First-principles data

Q: What does LAK give for a nanosheet of Pb4SO3?
A: The conduction band minimum below the vacuum level is 2.49 eV.

Task: estimate the r²SCAN result for the (110) surface of 3C-SiC (space group F-43m) (15.5 Å film, hydrogen-capped).
Answer: conduction band minimum below the vacuum level 3.18 eV

Q: What does HSE06 give for the (001) surface of rock-salt MgO (8.4 Å thick film)?
A: The conduction band minimum below the vacuum level is 1.41 eV.
Measurements on MgO (Fm-3m) find an electron affinity of 1.2 eV.

Task: estimate the PBE result for the (010) surface of Sc3InN4 (space group C2/m) (8.1 Å thick film).
Answer: conduction band minimum below the vacuum level 3.33 eV

Q: What does HSE06@PBE give for the (001) surface of In2O3 (space group C2/c) (10.6 Å thick film)?
A: The conduction band minimum below the vacuum level is 4.77 eV.
Experiment gives In2O3 (Ia-3) an electron affinity of 4.5 eV.

Task: estimate the HSE06@PBE result for the (10-10) surface of wurtzite AlN (space group P63mc) (13.5 Å thick film).
Answer: conduction band minimum below the vacuum level 2.62 eV
As measured, AlN (P63mc) has an electron affinity of 1.9 eV.

Task: estimate the PBEsol+D3(BJ) result for the (100) surface of Ag2GeS3 (space group Cmc21) (17.5 Å thick film).
Answer: conduction band minimum below the vacuum level 4.61 eV

Q: What does LDA give for the (11-20) surface of BeZnO2 (space group P3m1) (5.9 Å thick film)?
A: The conduction band minimum below the vacuum level is 4.02 eV.

Task: estimate the HSE06 result for a nanosheet of MgGe3O4 (remark: doubtful).
Answer: conduction band minimum below the vacuum level 2.79 eV

Task: estimate the revPBE result for neutral antisite S on the W sublattice (next to 5 S and 1 Se) in a sheet of W2MoS5Se (cell size N_atoms = 27) (remark: doubtful).
Answer: conduction band minimum below the vacuum level 4.66 eV

Task: estimate the r²SCAN result for the (100) surface of HfO2 (space group Pca21) (7.8 Å film) (remark: doubtful: a label or description may not fit the structure that was computed).
Answer: conduction band minimum below the vacuum level 2.96 eV
Experiment gives HfO2 (phase not stated) an electron affinity of 2.5 eV.

Q: What does PBE give for the (100) surface of In2GaSb2As (space group Imm2) (8.8 Å film)?
A: The conduction band minimum below the vacuum level is 3.80 eV.